First-principles data

At the PBEsol level, the (001) surface plane of Si6Ti2W [No. 21] (film 6.5 angstroms in thickness) shows a surface energy of 2.19 J/m2.
At the SevenNet-0+D3(BJ) (machine-learned potential) level, a two-dimensional crystal of Br4MoP4W3 shows a formation energy of -0.37 eV/atom.
According to r2SCAN, Rb incorporated on the Ba sublattice (Rb_Ba) in BaMg2P2 [No. 164] (11.1% Rb-doped) has a lattice constant a of 4.354 Å, a lattice constant c of 7.653 Å, a mean distance from the doped site to its 6 nearest neighbours of 3.337 Å and a change in volume per atom of 0.319 %.
At the BLYP level, the (110) surface of BeSnP2 [I-42d] (3.8 Å film) (remark: doubtful: it includes the strain energy of another functional's geometry) shows a surface energy of 0.52 J/m2.
According to PBEsol, the (11-20) surface plane of AlV [No. 187] (film 4.1 angstroms in thickness) has a density of states within about 0.2 eV of the Fermi level of 0.984 states/eV per atom.
At the PBEsol level, spinel zinc indate shows a calculated widest gap near the Fermi level of 1.288 eV and a calculated gap between filled and empty levels of 1.288 eV.
According to PET-OMat-S (machine-learned potential), Ge4HfSi4TiZr2 [No. 5] has a bulk modulus of 118 GPa.
At the PBEsol level, a neutral Al-site vacancy (V_Al) in cubic aluminum arsenide (32-site supercell) (remark: doubtful: the moment doesn't fit the electron count, so bands are partly filled on this k-mesh) shows a net spin moment of the cell of 1.67 μB and a largest spin moment on one atom of 0.141 μB.
At the PET-MAD-S 1.6 (machine-learned potential) level, Ge incorporated on the Ga sublattice (Ge_Ga) in ordered In0.5Ga0.5Te [No. 166] (1/7 substitution) shows a substitution energy of 0.48 eV.
According to LDA, TiAl2 [Cmmm] has a formation energy of -0.46 eV/atom.
According to PBE, a (0001) thin film of silicon nitride (thickness ≈ 7 Å, Sb substituted for the outermost N) has an ionization potential of 5.22 eV.
Experiment gives Al2O3 (phase not stated) an electron affinity of 1.35 eV. According to PBE, the (11-20) surface plane of alumina [No. 148] (film 4.8 angstroms in thickness) has an electron affinity of 3.56 eV.
According to PBEsol, the (11-20) surface of Cs4RhCuC4 [P-3m1] (11.2 Å film) has an ionization potential of 2.10 eV.
At the LDA level, a two-dimensional crystal of BiSbSnTe4 [No. 160] (1 layer thick) shows a cleavage energy of 0.31 J/m2.
At the PBE level, Bi incorporated on the Se sublattice (Bi_Se) in pyrite-type osmium diselenide (1/16 substitution) (remark: doubtful) shows a density of states within about 0.4 eV of the Fermi level of 0.285 states/eV per atom.
According to PBEsol, the (11-20) surface plane of CaO2TeTi [No. 156] (film 5.5 angstroms in thickness) (remark: doubtful: it includes the strain energy of another functional's geometry) has a surface energy of 0.49 J/m2.